First-principles data

LaAlO$_3$ with an amorphous structure, reaction Al-O + NH3 → Al-NH2 + H-O of one molecule with one Al-O bond, at one 1.76 Å bond picked as typical, with the attacked Al bonded to 4 O, and the leaving O to 2 Al and 1 La at angles of 120° and 134° to the bond, in the product / r2SCAN+rVV10 (remark: a learned potential made the glass; other bonds change too; the attacked bond doesn't fully break) / Bader effective charge of the Al being attacked 2.48 e / Bader charge q(O) of the leaving atom -1.48 e / Bader effective charge of the N atom originating from the molecule -1.58 e / transferred-H Bader charge 0.62 e